Simulation summary

Within HSE06 ΔSCF on r2SCAN+rVV10 geometries, a C atom (bonded to N and 2 C; C-N 1.37 Å, C-C 1.39 to 1.40 Å) of intact adsorbed benzotriazole on dried amorphous SiO2 surface with strained, exposed Si and a free OH density of 1.4 nm⁻² (at a coverage of 0.69/nm²) (remark: its lab check passed, but had no case like this; one small patch, and a learned potential made the glass; the surface is metastable, as it has a lower form) is found to have a core-level C 1s binding energy (from the vacuum level of the adsorbate-free surface, calibrated to one measured line) of 293.24 eV. Within r2SCAN-D4//PBE0-D3(BJ), the gas-phase reaction Zn(acac)2(py) → Zn(acac)2 + pyridine (acac: acetylacetonato, py: pyridine) (remark: not checked against measurements) is found to have a bond dissociation enthalpy at 298 K of 45.4 kJ/mol. dissociation of adsorbed CHNH into CNH* and H* on Al-terminated θ-CuAl2(001) was studied in rev-vdW-DF2 (remark: not checked against measurements), where its reaction energy (each species adsorbed separately) equals 0.95 eV. Al(C2H5)F adsorbed on the Al/Co-terminated CoAl(110) surface was studied in rev-vdW-DF2, where its net Bader charge on the adsorbate equals 0.24 e, its work function change on adsorption (one adsorbate per 0.91 nm²) equals -0.11 eV and its highest harmonic wavenumber of the adsorbate equals 2973 cm-1. Within r2SCAN+rVV10, Ni_6 on TiN(111) whose next N layer is fully replaced by O (lowest-energy structure found, unreacted with the surface) (remark: this method missed its lab check; rests on an intact structure that is metastable against reacting with the surface; an idealized termination) is found to have an energy to split into adsorbed clusters of 4 and 2 atoms of 1.79 eV. a peroxide defect formed by hole self-trapping (charge state +2) in amorphous In-Ga-Zn-O (In:Ga:Zn = 1:2:1) (localized within a few Å of an O site at the valence band maximum, originally coordinated by Ga, Zn and In at 1.78, 1.96 and 2.02 Å, respectively) was studied in r2SCAN meta-GGA (remark: a learned potential made the glass; not checked against measurements, and a related check on crystals missed; one site in one model; includes a lasting rearrangement of the glass), where its transition level below conduction band (+2/0) equals 1.40 eV and its transition level above valence band (+2/0) equals 0.24 eV. Within ωB97M-V//ωB97X-D3(BJ), the gas-phase dissociative electron attachment e⁻ + SiH2(OiPr) → SiH2⁻ + OiPr (remark: not checked against measurements) is found to have a thermochemical threshold energy at 0 K of 2.66 eV. The etch step (*Si)SiF3 + HF(g) + HF(g) → *SiH + HF(g) + SiF4(g) (HF breaking the last Si-Si back bond, with a second HF as the proton's relay; once the site has reacted with 2 HF) on Si(111) with one H bonded to every outermost Si atom (1.15 nm^2 surface supercell) was studied in transition-state theory on ωB97M-V//r2SCAN+rVV10 with a CCSD(T) cluster correction (remark: r2SCAN+rVV10 missed its lab check on barriers), where its log10 of the rate constant of crossing the barrier in s⁻¹ (from the adsorbed state, 25 °C) equals -19.7, its log10 of the rate constant of crossing the barrier in s⁻¹ (from the adsorbed state, 250 °C) equals -6.1 and its log10 of the rate constant of crossing the barrier in s⁻¹ (from the adsorbed state, 600 °C) equals 1.1. Within CCSD(T)//PBE0-D3(BJ), the gas-phase reaction TiCl3(acac) → TiCl2(acac) + Cl (acac: acetylacetonato) is found to have a bond dissociation enthalpy at 298 K of 298.4 kJ/mol. A surface Ru atom (bonded to 6 Al and 4 Ru, and to Si of the adsorbate; 0.1 Å above the adsorbate-free surface's top heavy atom; one of 2 alike) beside intact adsorbed SiH2 on bare RuAl(110) surface (at a coverage of 1.00/nm²) was studied in r2SCAN ΔSCF on r2SCAN+rVV10 geometries (remark: its lab check passed, but had no case like this; at best metastable, as a reacted form is lower), where its core-level Ru 3d5/2 binding-energy shift (relative to the substrate's own line) equals 0.14 eV, its initial-state part of the Ru 3d5/2 shift (relative to the substrate's own line) equals 0.17 eV and its final-state (screening) part of the Ru 3d5/2 shift (relative to the substrate's own line) equals -0.03 eV. cyclo[CCCH2CHCHCCHCH]* on Al/Ir-terminated IrAl(110) was studied in rev-vdW-DF2 (remark: this method missed its lab check), where its formation energy (against CH4(g) and H2(g)) equals 9.08 eV. Ni1 Si3 Sr1 in I4mm (after r2SCAN structural relaxation) was studied in LAK, where its product ρλ of resistivity and mean free path (constant mean free path, along a) equals 13.6 ×10⁻¹⁶ Ω m², its product ρλ of resistivity and mean free path (constant mean free path, along c) equals 22.3 ×10⁻¹⁶ Ω m² and its product ρλ of resistivity and mean free path (constant mean free path, from the conductivity's mean over directions) equals 15.6 ×10⁻¹⁶ Ω m². Mo in Im-3m (in biaxial tension in (111), equal strains in the plane, free along its normal) was studied in r2SCAN meta-GGA (remark: past the first instability in r2SCAN), where its stiffness of the softest long-wavelength acoustic wave (at 6% biaxial strain) equals 61.2 GPa, its stiffness of the softest long-wavelength acoustic wave (at 10% biaxial strain) equals 43.7 GPa and its stiffness of the softest long-wavelength acoustic wave (at 16% biaxial strain) equals 25.0 GPa. Within r2SCAN+rVV10, (001)-oriented polar orthorhombic Hf0.5Zr0.5O2 (space group Pca2_1) between short-circuited (110)-oriented molybdenum electrodes (8 cation planes thick, ordered alloy, bcc Mo strained to fit the film, abrupt single-domain model, polarization counted from cubic fluorite, with W in place of all the outermost cations and 1 O added for each outermost cation at its top interface, polarized away from the top interface, at the interface that the polarization points away from) (remark: not checked against measurements; the film became distorted at an interface; the film reconstructed here) is found to have an areal density of contacts from the film's O to the electrode's Mo of 26.5 per nm², a shortest length of contacts from the film's O to the electrode's Mo of 2.03 Å, a mean length of contacts from the film's O to the electrode's Mo of 2.18 Å, an areal density of contacts from the film's W to the electrode's Mo of 24.0 per nm², a shortest length of contacts from the film's W to the electrode's Mo of 2.76 Å and a mean length of contacts from the film's W to the electrode's Mo of 3.26 Å. NH3 adsorbed on hydroxylated α-Al2O3(0001), with 15.3 bridging OH per nm² (coverage 0.73 per nm², intact) was studied in r2SCAN+rVV10, where its shortest hydrogen bond (O-H···N, from the surface's H to the acceptor) equals 1.80 Å and its largest change in N-H bond length on adsorption equals 0.003 Å. an isolated pair of neutral Mo and La atoms (lowest electronic state found) was studied in scalar-relativistic r2SCAN, where its energy of the next electron configuration found above the lowest (0.35 Å apart) equals 0.05 eV, its energy of the next electron configuration found above the lowest (0.4 Å apart) equals 0.17 eV, its energy of the next electron configuration found above the lowest (0.5 Å apart) equals 0.53 eV, its energy of the next electron configuration found above the lowest (0.6 Å apart) equals 0.19 eV, its energy of the next electron configuration found above the lowest (0.7 Å apart) equals 0.48 eV and its energy of the next electron configuration found above the lowest (0.8 Å apart) equals 0.05 eV. K2 Mg5 Sn3 in I4/mmm (after r2SCAN structural relaxation) was studied in LAK + Boltzmann transport with a constant mean free path (remark: the same calculation in r2SCAN missed its lab check; a component's sign depends on the scattering that is assumed; so anisotropic that a polycrystal's value can lie far from the mean), where its ordinary weak-field Hall coefficient at 295 K (negative if electron-like) (field along a) equals -18.0 ×10⁻¹⁰ m³/C, its ordinary weak-field Hall coefficient at 295 K (negative if electron-like) (field along c) equals 23.2 ×10⁻¹⁰ m³/C and its ordinary weak-field Hall coefficient at 295 K (negative if electron-like) (averaged over directions) equals -4.24 ×10⁻¹⁰ m³/C. Within ωB97X-D3(BJ), gaseous InH2(iPr)⁻ (doublet, anion of: dihydrido(isopropyl)indium) is found to have a Hirshfeld charge on the In atom of -0.11 e, a Hirshfeld charge on each lone H on the central In of -0.24 e, a Hirshfeld charge on the isopropyl ligand of -0.42 e, a Hirshfeld spin population on the In atom of 0.78, a Hirshfeld spin population on each lone H on the central In of 0.05 and a Hirshfeld spin population on the isopropyl ligand of 0.12. The reaction BuSH → SBu* + H* (by S-H scission; BuSH = butanethiol) on Cu2O(100) with 5.6 bridging OH per nm² (a model of copper's native oxide) (1.43 nm² cell) was studied in optB88-vdW//r2SCAN+rVV10 (remark: r2SCAN+rVV10 missed its lab check on barriers), where its activation barrier (from the adsorbed state) equals 0.68 eV and its transition-state energy (relative to the separated reactants) equals -0.15 eV. Within HSE06 on r2SCAN geometries, an O atom (bonded to 4 In at 2.11 to 2.37 Å) in low-density non-crystalline InGaZnO4 (mass density 5.24 g/cm³) (melt-quench model no. 8, without defects) (remark: such values missed their lab check; a learned potential made the glass) is found to have a quadrupole coupling C_Q of ¹⁷O of -1.17 MHz. Within HSE06 on r2SCAN geometries, an O atom (bonded to 3 Ga and 1 Zn; to 2 Ga and 1 Zn without the defect; 3.69 Å from the defect) at an O vacancy (charge +2; the missing O was bonded to 2 Ga and 2 Zn; nearest metals Ga at 2.5 Å, Zn at 2.6 Å, Zn at 3.0 Å, Ga at 3.1 Å and Zn at 3.1 Å) in amorphous ternary oxide containing gallium and zinc in a mole ratio of 1 to 1 (remark: such values missed their lab check; a learned potential made the glass) is found to have a quadrupole coupling C_Q of ¹⁷O of -4.52 MHz. the Al adatom on Al-terminated CsCl-type RhAl(111) (ideal cut, lowest-energy termination) was studied in DFT (PBEsol) (remark: not checked against measurements; this ideal face wouldn't be stable in equilibrium), where its effective formation energy (against the bulk, stoichiometric crystal at 300 °C) equals 0.15 eV. Within PBE0-D3(BJ)//ωB97X-D3(BJ), the gas-phase protolysis Rh(C2H4)2(acac) + CH3OH → Rh(C2H4)2(CH3O) + Hacac (Hacac: acetylacetone (enol), acac: acetylacetonate) (remark: the same calculation in ωB97M-V missed its lab check on transition metals' reaction enthalpies) is found to have a reaction enthalpy at 298 K of 123.7 kJ/mol. Within HSE06 hybrid DFT, gadolinium and titanium co-doped monoclinic ZrO2 (P21/c) on 12.5% and 6.25% of cation sites respectively, with 3.12% of O sites vacant for charge compensation (fully relaxed, single Zr26Gd4Ti2O62 SQS) (remark: not checked against measurements) is found to have a shortest edge of the pseudocubic cell of 5.208 Å, a middle edge of the pseudocubic cell of 5.215 Å and a longest edge of the pseudocubic cell of 5.350 Å.